compound & symmetry & method & DOS near E$_F$ (about ±0.4 eV) [states/eV per atom] \\
\hline
W$_2$TiN & P4/nmm & r²SCAN & 0.566 \\
In$_2$Ti$_2$N & R-3m & LDA & 0.549 \\